Hg₂AsI(112̄0) slab (R3m), 6.8 Å thick film; DFT (PBEsol); electron affinity: 3.91 eV
alpha-Sn(110) slab, H-capped slab of thickness 11.7 Å; rVV10; electron affinity: 4.61 eV